- an isolated pair of neutral Co and Pt atoms, lowest electronic state found, classical scattering by the repulsive part of the potential, by centre-of-mass energy: scalar-relativistic r2SCAN (remark: not checked against measurements) σm at 100 eV 4.17 Å², σm at 300 eV 2.73 Å², σm at 1000 eV 1.59 Å², σm at 3000 eV 0.897 Å²
- gas-phase reaction SrF2 → SrF + F: a collision-limit estimate on CCSD(T)//PBE0-D3(BJ) (remark: not checked against measurements) maximum possible log10 k∞ at 200 °C, k∞ in s⁻¹ -46.6, maximum possible log10 k∞ at 300 °C, k∞ in s⁻¹ -35.7, maximum possible log10 k∞ at 400 °C, k∞ in s⁻¹ -28.0
- two-atom system of uncharged V and Hf in free space, zero of energy at infinitely separated atoms, lowest electronic state obtained: scalar-relativistic PBE0 (remark: not checked against measurements; lacks spin-orbit coupling, which matters here) potential energy of interaction with the atoms 1.6 Å apart 3.503 eV, potential energy of interaction with the atoms 1.8 Å apart -0.241 eV, potential energy of interaction with the atoms 2 Å apart -1.152 eV
- wurtzite AlN with 16.7% Mg and 8.33% V on the cation sublattice, zero pressure, one Al₃₆Mg₈V₄N₄₈ SQS: HSE06 hybrid DFT κ⊥ (static, perpendicular to c, fixed strain) 9.10, static k value along c at fixed strain 10.82
- YAg2 in I4/mmm, r2SCAN structure: r2SCAN + Boltzmann transport with a constant mean free path (remark: not checked against measurements) transverse ordinary magnetoresistance Δρ/ρ0 (three-axis mean, B × mean free path = 100 T·nm) 0.60 %, transverse ordinary magnetoresistance Δρ/ρ0 (three-axis mean, B × mean free path = 1000 T·nm) 24 %, ordinary (orbital) longitudinal magnetoresistance averaged over three axes at a field–mean-free-path product of 100 T nm 0.30 %, ordinary (orbital) longitudinal magnetoresistance averaged over three axes at a field–mean-free-path product of 1000 T nm 14 %
- hydrogen-passivated Si(100)-2×1 surface with a single H on every dimer atom, C atom (in C4H10Al; bonded to 3 H and C; one of 2 alike) of the adsorbed product of the step Si-H* + AlEt3 → Si-AlEt2* + C2H6, surface coverage 0.85 nm⁻²: r2SCAN ΔSCF on r2SCAN+rVV10 geometries (remark: its lab check passed, but had no case like this; the product may have lower forms) C 1s core-level binding energy (CLBE, from the surface's pre-adsorption vacuum level, aligned to one measured peak) 289.49 eV
- gas-phase dissociative electron attachment e⁻ + GaMe2(SMe) → GaMe2 + SMe⁻: B2GP-PLYP-D3(BJ)//ωB97X-D3(BJ) (remark: not checked against measurements) thermochemical onset at 0 K 1.86 eV
- gas-phase dissociation PMe⁻ → P + CH3⁻: ωB97M-V//ωB97X-D3(BJ) (remark: not checked against measurements) dissociation energy at 0 K 3.37 eV